DFT results

When the reaction Zn(PMe3)2* + 2 F* → Zn vacancy + ZnF2(PMe3)2(g) at a top Zn atom (originally bonded to 4 F and 1 O) on F-terminated wurtzite ZnO(10-10) with 11.9 F/nm² (surface area of 1.34 nm² per cell) is calculated with ωB97M-V//r2SCAN+rVV10 (remark: not checked against measurements; a state may be metastable; the surface is metastable, as it has a lower form), the desorption energy of the volatile etch product is 3.70 eV.

We ran rev-vdW-DF2//r2SCAN+rVV10 on the reaction Y(OCH3)3* → Y vacancy + Y(OCH3)3(g) at a top Y atom (originally bonded to 8 F) on YF3(010) facet (surface area of 1.66 nm² per cell) (remark: not checked against measurements; a state may be metastable) and found that its desorption energy of the volatile etch product is 5.41 eV.

When the reaction SnCl4* → Sn vacancy + SnCl4(g) at a top Sn atom (originally bonded to 6 F) on SnF4(001) (1.65 nm² cell) is calculated with ωB97M-V//r2SCAN+rVV10 (remark: not checked against measurements; a state may be metastable), the desorption energy of the volatile etch product is 1.82 eV.

We ran ωB97M-V//r2SCAN+rVV10 on the reaction HfI* + 3 F* → Hf vacancy + HfF3I(g) at a top Hf atom (originally bonded to 6 F) on HfF4(100) facet (surface area of 1.52 nm² per cell) (remark: not checked against measurements) and found that its desorption energy of the volatile etch product is 3.62 eV.

We ran HSE06-D3(BJ)//r2SCAN+rVV10 on the reaction Al(C2H5)3* → Al vacancy + Al(C2H5)3(g) at a top Al atom (originally bonded to 2 O and 2 F) on amorphous Al2O3 surface with an F coverage of 7.2 nm⁻² (surface area of 1.11 nm² per cell) (remark: not checked against measurements; a state may be metastable; one patch of a glass that a learned potential made; the surface is metastable, as it has a lower form) and found that its desorption energy of the volatile etch product is 1.63 eV.

When the reaction Hf(hfac)4* → Hf(hfac)4(g) at the added Hf atom (originally bonded to 6 F) on HfF4(100) with one added HfF4 unit (1.52 nm² cell) is calculated with ωB97M-V//r2SCAN+rVV10 (remark: not checked against measurements; crowded by its periodic images), the desorption energy of the volatile etch product is 2.15 eV.

When the reaction Hf(NMe2)3* + F* → Hf vacancy + HfF(NMe2)3(g) at a top Hf atom (originally bonded to already come out onto the surface, 6.3 Å from its site, and has 6 F) on fluorinated (-111)-oriented slab of monoclinic HfO2 with 18.3 × 10¹⁴ fluorine atoms per cm² (restructured surface, 1.31 nm² supercell) is calculated with HSE06-D3(BJ)//r2SCAN+rVV10 (remark: not checked against measurements; the surface has many rebuilt forms, and lower ones may exist; the surface is metastable, as it has a lower form), the desorption energy of the volatile etch product is 3.01 eV.

We ran RPBE//r2SCAN+rVV10 on the reaction Co(Me2amd)* → Co(Me2amd)(g) (Me2amd = N,N'-dimethylacetamidinate) at the added Co atom (originally bonded to 3 Co) on Co(0001) with an adatom (1.31 nm² cell) (remark: not checked against measurements; a state may be metastable) and found that its desorption energy of the volatile etch product is 2.65 eV.